First-principles data

Formula  System  Functional  Remark  Mean energy of the lowest majority-spin W d level in the conduction band (above the valence band edge) [eV]  Bottom of the lowest majority-spin W d level in the conduction band (above the valence band edge) [eV]  Top of the lowest majority-spin W d level in the conduction band (above the valence band edge) [eV]  Degree of filling of the lowest majority-spin tungsten d impurity level in the conduction band [%]  Share on W of the lowest majority-spin W d level in the conduction band [%]
InGaZnO4 (space group R3m) doped with 1.4×10²¹ cm⁻³ W on 11.1% of the Zn sites  Ga and Zn on separate crystal planes, periodically arranged neutral dopants, cell fixed to the undoped r2SCAN one, site point group m, spin-orbit interaction omitted  LAK on r²SCAN geometries  not checked against measurements  2.31  2.28  2.34  100  71
W-substituted SnO2 (P42/mnm, Sn-site dopant fraction x = 6.25%, N_W = 1.7×10²¹ cm⁻³)  neutral dopants on a regular lattice, r2SCAN cell of the dopant-free crystal, SOC off  HSE06 on r²SCAN geometries  not checked against measurements; dopant states pin the Fermi level, so the carrier count is an estimate  3.58  3.53  3.63  99  70